Sc(H₂PO₄)₃ [R3c] was studied in HSE06, where its electronic permittivity equals 2.26, its refractive index equals 1.50, its birefringence equals 0.030, its reflectance below the gap equals 0.040 and its electronic polarisability equals 18.3 Å³ per formula unit. Within r²SCAN and r²SCAN+rVV10, In₇Te₁₀ [R32] is found to have an electronic permittivity of 8.42, an ionic permittivity of 3.65, a refractive index of 2.90, a birefringence of 0.111, a reflectance below the gap of 0.238 and an electronic polarisability of 105 Å³ per formula unit. Within HSE06, tetragonal LaVO₄ is found to have an electronic permittivity of 3.70, a refractive index of 1.92, a birefringence of 0.194, a reflectance below the gap of 0.100 and an electronic polarisability of 10.3 Å³ per formula unit. Within HSE06, MoSeS [P6̄m2] is found to have an electronic permittivity of 12.1, a refractive index of 3.48, a birefringence of 1.439, a reflectance below the gap of 0.306 and an electronic polarisability of 10.9 Å³ per formula unit. SnP₂Se₆ [R3] was studied in r²SCAN and r²SCAN+rVV10, where its electronic permittivity equals 8.24, its ionic permittivity equals 3.81, its refractive index equals 2.87, its birefringence equals 0.563, its reflectance below the gap equals 0.234 and its electronic polarisability equals 39.6 Å³ per formula unit. Within r2SCAN, ZnSbAsO₆ [P3̄1c] is found to have an electronic permittivity of 3.96, an ionic permittivity of 9.33, a refractive index of 1.99, a birefringence of 0.166, a reflectance below the gap of 0.110 and an electronic polarisability of 11.5 Å³ per formula unit. Within r²SCAN+U and HSE06, BaMn(CO₃)F₂ [P6₃/m] is found to have an electronic permittivity of 2.73, an ionic permittivity of 9.61, a refractive index of 1.65, a birefringence of 0.102, a reflectance below the gap of 0.061 and an electronic polarisability of 9.02 Å³ per formula unit. Within r2SCAN, Ba₂CaC₆O₆N₆ [R3̄] is found to have an electronic permittivity of 3.20, an ionic permittivity of 5.04, a refractive index of 1.79, a birefringence of 0.310, a reflectance below the gap of 0.080 and an electronic polarisability of 26.2 Å³ per formula unit. Within r²SCAN and r²SCAN+rVV10, CaMgP₂Se₆ [R3] is found to have an electronic permittivity of 5.72, an ionic permittivity of 2.32, a refractive index of 2.39, a birefringence of 0.373, a reflectance below the gap of 0.168 and an electronic polarisability of 37.1 Å³ per formula unit. Ag2NiInF7 [Imma] was studied in HSE06, where its electronic permittivity equals 2.48, its refractive index equals 1.57, its birefringence equals 0.023, its reflectance below the gap equals 0.050 and its electronic polarisability equals 12.2 Å³ per formula unit. Within HSE06, Zn₂FeRh₃O₈ [R3̄m] is found to have an electronic permittivity of 5.47, a refractive index of 2.34, a birefringence of 0.070, a reflectance below the gap of 0.161 and an electronic polarisability of 21.9 Å³ per formula unit. Within HSE06, Ruddlesden–Popper Nd₂Ti₂O₅S₂ is found to have an electronic permittivity of 5.65, a refractive index of 2.38, a birefringence of 0.001, a reflectance below the gap of 0.166 and an electronic polarisability of 25.0 Å³ per formula unit.